With HSE06@PBE, we obtain for BaMg₂Sb₂ in #164 ((0001) plane strained biaxially by +1.6%, remaining dimensions unchanged) a calculated band gap of 1.36 eV.